Compound  Symmetry  Case  Theory  C_Q(³³S) [MHz]  ∫(ρ↑ − ρ↓) dV over the atom's Voronoi cell [electrons]
C  Fd-3m  S on C's site next to Si on C's site, charge -1, spin 1/2, about Cs symmetry, nucleus: S with 3 C at 1.72 to 1.97 Å and 1 Si at 1.93 Å, part of the defect, 1.97 Å from the atom with the most spin  DD-PBE0 on HSE06 geometries  -20.1  0.242
α-quartz silicon dioxide  -  defect pair of S replacing O and Zr replacing Si (SO–ZrSi), charge +1, spin 1/2, about C1 symmetry, nucleus: S with 1 Si at 2.13 Å and 1 Zr at 2.75 Å, part of the defect and with the most spin  DD-PBE0 on HSE06 geometries  -40.6  0.893